DFT results

At the HSEsol level, a neutral Si vacancy (site 5 of 5) in Mo4Ge3Si5 in P4mm (48-atom cell) shows an average DOS within approximately ±0.4 eV of the Fermi level of 0.208 states/eV per atom.